the reaction Ru(C6H6)(chd)(g) → Ru(s) + 2 C6H6(g) + H2(g) (chd: 1,3-cyclohexadiene) was studied in r2SCAN+rVV10//rev-vdW-DF2 (remark: this method missed its lab check, putting depositions too far uphill), where its electronic reaction energy ΔE_r equals -0.88 eV, its free energy change of the reaction at 200 °C, 1 bar of each gas equals -2.41 eV, its free energy change of the reaction at 300 °C, 1 bar of each gas equals -2.68 eV and its free energy change of the reaction at 400 °C, 1 bar of each gas equals -2.95 eV.

Within RPBE//rev-vdW-DF2, molybdenum deposition via MoI4(g) + 2 H2(g) → Mo(s) + 4 HI(g) (remark: this method missed its lab check, putting depositions too far uphill) is found to have an electronic reaction energy ΔE_r of 1.13 eV, a free energy change of the reaction at 200 °C, 1 bar of each gas of 0.39 eV, a free energy change of the reaction at 300 °C, 1 bar of each gas of 0.26 eV and a free energy change of the reaction at 400 °C, 1 bar of each gas of 0.13 eV.

Within r2SCAN+rVV10//rev-vdW-DF2, the overall reaction RhH(CO)4 (g) + 2 H2O2 (g) → Rh (s) + 4 CO2 (g) + 5/2 H2 (g) (remark: this method missed its lab check, putting depositions too far uphill) is found to have an electronic reaction energy ΔE_r of -7.79 eV, a free energy change of the reaction at 200 °C, 1 bar of each gas of -9.73 eV, a free energy change of the reaction at 300 °C, 1 bar of each gas of -10.06 eV and a free energy change of the reaction at 400 °C, 1 bar of each gas of -10.39 eV.

Within RPBE//rev-vdW-DF2, the reaction MoOCl4(g) + 4 SiHCl3(g) + 3 H2(g) → MoSi2(s) + SiCl4(g) + SiCl3OH(g) + 9 HCl(g) (remark: this method missed its lab check, putting depositions too far uphill) is found to have an electronic reaction energy ΔE_r of 2.27 eV, a free energy change of the reaction at 200 °C, 1 bar of each gas of 0.44 eV, a free energy change of the reaction at 300 °C, 1 bar of each gas of 0.05 eV and a free energy change of the reaction at 400 °C, 1 bar of each gas of -0.34 eV.

the reaction 3 MoH2Cp2(g) + 1/3 Si3H8(g) → Mo3Si(s) + 6 CpH(g) + 4/3 H2(g) was studied in optB88-vdW//rev-vdW-DF2 (remark: this method missed its lab check, putting depositions too far uphill), where its electronic reaction energy ΔE_r equals -0.75 eV, its free energy change of the reaction at 200 °C, 1 bar of each gas equals -3.61 eV, its free energy change of the reaction at 300 °C, 1 bar of each gas equals -4.24 eV and its free energy change of the reaction at 400 °C, 1 bar of each gas equals -4.85 eV.

Within r2SCAN+rVV10//rev-vdW-DF2, the reaction Ir(CH2CHCH2)3(g) + 21 N2O(g) → Ir(s) + 9 CO2(g) + 9/2 H2(g) + 21 N2(g) + 3 H2O(g) (remark: this method missed its lab check, putting depositions too far uphill) is found to have an electronic reaction energy ΔE_r of -51.75 eV, a free energy change of the reaction at 200 °C, 1 bar of each gas of -63.97 eV, a free energy change of the reaction at 300 °C, 1 bar of each gas of -66.16 eV and a free energy change of the reaction at 400 °C, 1 bar of each gas of -68.40 eV.

the reaction 3 Rh(CH2CHCH2)(CO)2(g) + 4 SiH3N(CH3)2(g) → Rh3Si4(s) + 3 CH3CHCH2(g) + 4 HN(CH3)2(g) + 6 CO(g) + 5/2 H2(g) was studied in r2SCAN+rVV10//rev-vdW-DF2 (remark: this method missed its lab check, putting depositions too far uphill), where its electronic reaction energy ΔE_r equals -2.77 eV, its free energy change of the reaction at 200 °C, 1 bar of each gas equals -7.84 eV, its free energy change of the reaction at 300 °C, 1 bar of each gas equals -8.90 eV and its free energy change of the reaction at 400 °C, 1 bar of each gas equals -9.95 eV.

the reaction Ti(CH3)2Cp2(g) + 7/2 [Al(N(CH3)2)3]2(g) → Al3Ti(s) + 2 Al(N(CH3)2)2(CH3)(g) + 2 AlCp(g) + 17 CH3NCH2(g) + 17/2 H2(g) was studied in optB88-vdW//rev-vdW-DF2 (remark: this method missed its lab check, putting depositions too far uphill), where its electronic reaction energy ΔE_r equals 34.07 eV, its free energy change of the reaction at 200 °C, 1 bar of each gas equals 11.50 eV, its free energy change of the reaction at 300 °C, 1 bar of each gas equals 7.50 eV and its free energy change of the reaction at 400 °C, 1 bar of each gas equals 3.49 eV.

the reaction 2 Rh(Me-amd)(CO)2(g) + 9 AlH3(N(CH3)3)(g) → Rh2Al9(s) + 2 CH3NC(CH3)NCH2(g) + 9 N(CH3)3(g) + 4 CO(g) + 29/2 H2(g) (Me-amd: N,N'-dimethylacetamidinate) was studied in RPBE//rev-vdW-DF2 (remark: this method missed its lab check, putting depositions too far uphill), where its electronic reaction energy ΔE_r equals -2.45 eV, its free energy change of the reaction at 200 °C, 1 bar of each gas equals -14.35 eV, its free energy change of the reaction at 300 °C, 1 bar of each gas equals -16.60 eV and its free energy change of the reaction at 400 °C, 1 bar of each gas equals -18.86 eV.

Within rev-vdW-DF2, the reaction 16/3 Al3Sc(s) + Sc(Me-amd)3(g) → 4 Al4C3(s) + 1/3 ScH2(s) + 6 ScN(s) + 79/6 H2(g) (Me-amd: N,N'-dimethylacetamidinate) (remark: this method missed its lab check, putting depositions too far uphill) is found to have an electronic reaction energy ΔE_r of -13.82 eV, a free energy change of the reaction at 200 °C, 1 bar of each gas of -22.47 eV, a free energy change of the reaction at 300 °C, 1 bar of each gas of -23.59 eV and a free energy change of the reaction at 400 °C, 1 bar of each gas of -24.75 eV.

Within rev-vdW-DF2, the reaction Ta(CH3O)5(g) + 2 SiCl4(g) → TaSi2(s) + 5 CO(g) + 7/2 H2(g) + 8 HCl(g) (remark: this method missed its lab check, putting depositions too far uphill) is found to have an electronic reaction energy ΔE_r of 16.27 eV, a free energy change of the reaction at 200 °C, 1 bar of each gas of 5.68 eV, a free energy change of the reaction at 300 °C, 1 bar of each gas of 3.86 eV and a free energy change of the reaction at 400 °C, 1 bar of each gas of 2.03 eV.

the reaction Ni(dmap)2(g) + SiHCl3(g) + H2(g) → NiSi(s) + CH3N(CH3)CH2C(CH3)O(g) + CH3CHCH2(g) + CH3NCH2(g) + 3 HCl(g) + H2O(g) (dmap: 1-dimethylamino-2-propoxide) was studied in rev-vdW-DF2 (remark: this method missed its lab check, putting depositions too far uphill), where its electronic reaction energy ΔE_r equals 2.75 eV, its free energy change of the reaction at 200 °C, 1 bar of each gas equals -1.07 eV, its free energy change of the reaction at 300 °C, 1 bar of each gas equals -1.79 eV and its free energy change of the reaction at 400 °C, 1 bar of each gas equals -2.52 eV.

Within optB88-vdW//rev-vdW-DF2, the reaction 15 CoSi2(s) + Co(EtCp)2(g) → 16 CoSi(s) + 14 SiC(s) + 9 H2(g) (remark: this method missed its lab check, putting depositions too far uphill) is found to have an electronic reaction energy ΔE_r of -7.06 eV, a free energy change of the reaction at 200 °C, 1 bar of each gas of -12.35 eV, a free energy change of the reaction at 300 °C, 1 bar of each gas of -13.06 eV and a free energy change of the reaction at 400 °C, 1 bar of each gas of -13.76 eV.

the reaction NbBr5(g) + 2 SiCl4(g) + 13/2 H2(g) → NbSi2(s) + 5 HBr(g) + 8 HCl(g) was studied in r2SCAN+rVV10//rev-vdW-DF2 (remark: this method missed its lab check, putting depositions too far uphill), where its electronic reaction energy ΔE_r equals 8.50 eV, its free energy change of the reaction at 200 °C, 1 bar of each gas equals 5.77 eV, its free energy change of the reaction at 300 °C, 1 bar of each gas equals 5.22 eV and its free energy change of the reaction at 400 °C, 1 bar of each gas equals 4.67 eV.

the reaction SiH2Cl2(g) → 1/2 Si(s) + 1/2 SiCl4(g) + H2(g) was studied in rev-vdW-DF2 (remark: not checked against measurements), where its electronic reaction energy ΔE_r equals -0.11 eV, its free energy change of the reaction at 200 °C, 1 bar of each gas equals -0.29 eV, its free energy change of the reaction at 300 °C, 1 bar of each gas equals -0.31 eV and its free energy change of the reaction at 400 °C, 1 bar of each gas equals -0.35 eV.

Within RPBE//rev-vdW-DF2, the reaction Ni(iPr-dad)2(g) + 2 SiH4(g) → NiSi2(s) + 8/3 CH3C(CH2)NH2(g) + 4/3 CH2CNH(g) + 8/3 C2H4(g) + 10/3 H2(g) (iPr-dad: 1,4-diisopropyl-1,4-diazabutadiene) (remark: this method missed its lab check, putting depositions too far uphill) is found to have an electronic reaction energy ΔE_r of 1.64 eV, a free energy change of the reaction at 200 °C, 1 bar of each gas of -4.26 eV, a free energy change of the reaction at 300 °C, 1 bar of each gas of -5.39 eV and a free energy change of the reaction at 400 °C, 1 bar of each gas of -6.53 eV.